{"formula": "cubic cadmium titanate", "xc": "r2SCAN meta-GGA", "remark": "doubtful: it includes the strain energy of another functional's geometry", "energy relative to the R-3 phase [meV atom⁻¹]": 190.9}
{"formula": "Ba2TiPbO6", "sg": "P4/mmm", "xc": "DFT (PBEsol)", "average volume per atom [Å3/atom]": 14}
{"formula": "Nb3Si", "sg": "Pm-3m", "xc": "MS2", "computed energy gap [eV]": 0.0, "experimental value": "band gap = 0 eV (Cu3Au type, a metal, no gap)"}
{"formula": "HgSiNP", "sg": "P3m1", "xc": "HSE06 hybrid DFT", "computed smallest direct gap [eV]": 0.770}